DFT results

## Y$_2$IrPd$_3$Ga$_4$ (P$\bar{4}$m2, no. 115), silver replacing iridium (Ag$_{Ir}$), 1 out of 4
r2SCAN meta-GGA results
substitution energy: 1.16 eV

## Mg$_3$Y$_2$Cu (R$\bar{3}$m, no. 166), scandium replacing yttrium (Sc$_{Y}$), 1 out of 8
r2SCAN meta-GGA results
substitution energy: 0.26 eV

## TiSnSe$_4$ (P$\bar{1}$, no. 2), indium replacing tin (In$_{Sn}$), 1 out of 4
HSE06+D3(BJ) results
remark: doubtful: it includes the strain energy of another functional's geometry
substitution energy: 0.36 eV

## ordered In$_{0.75}$Al$_{0.25}$As$_{0.5}$Sb$_{0.5}$ (Amm2, no. 38), lead replacing indium (Pb$_{In}$) (site 2 of 2), 1 out of 12
r2SCAN+rVV10 results
substitution energy: 1.15 eV

## Mn2CoAl (P4mm), Fe substituting for Co, 1 in 8
DFT (PBEsol) results
remark: doubtful
substitution energy: 0.40 eV

## NiAg$_2$Al$_5$ (R3m, no. 160), gold replacing silver (Au$_{Ag}$) (next to 6 Ag and 6 Al), 1 out of 8
WC results
remark: doubtful: it includes the strain energy of another functional's geometry
substitution energy: -0.46 eV

## TaNb2CN2 (P3m1), O substituting for C (site 1 of 2), 1 in 8
SOGGA results
remark: doubtful: it includes the strain energy of another functional's geometry
substitution energy: -2.24 eV

## AgAlSTe (I2$_1$2$_1$2$_1$, no. 24), selenium replacing tellurium (Se$_{Te}$), 1 out of 8
DFT (PBEsol) results
substitution energy: -0.65 eV

## Cu$_3$Sn (P6$_3$/mmc, no. 194), yttrium replacing tin (Y$_{Sn}$), 1 out of 6
HSE06 hybrid DFT results
remark: doubtful: it includes the strain energy of another functional's geometry
substitution energy: 0.01 eV

## CoPtF$_6$ (R$\bar{3}$, no. 148), gallium replacing cobalt (Ga$_{Co}$), 1 out of 4
WC results
remark: doubtful: it includes the strain energy of another functional's geometry
substitution energy: -2.05 eV

## Ga4Al2P3Sb3 (P3m1), In substituting for Ga (site 4 of 4), 1 in 12
mBEEF results
remark: doubtful: it includes the strain energy of another functional's geometry
substitution energy: -0.06 eV

## SnWO$_5$ (C2, no. 5), aluminum replacing tin (Al$_{Sn}$), 1 out of 4
DFT (PBEsol) results
substitution energy: -1.56 eV

## AcCN$_2$F (P2$_1$/m, no. 11), antimony replacing carbon (Sb$_{C}$), 1 out of 6
DFT (PBEsol) results
substitution energy: 4.69 eV

## Co$_2$Ga$_2$Ge (P$\bar{3}$m1, no. 164), silicon replacing gallium (Si$_{Ga}$), 1 out of 12
MACE-MPA-0 (machine-learned potential) results
substitution energy: -0.21 eV

## ordered In$_{0.25}$Ga$_{0.375}$Al$_{0.375}$Sb (P1, no. 1), tellurium replacing antimony (Te$_{Sb}$) (site 6 of 8), 1 out of 16
DFT (PBEsol) results
remark: doubtful
substitution energy: 0.09 eV

## TiWCoPt (Pmmm, no. 47), tantalum replacing titanium (Ta$_{Ti}$), 1 out of 8
TM results
remark: doubtful: it includes the strain energy of another functional's geometry
substitution energy: 0.23 eV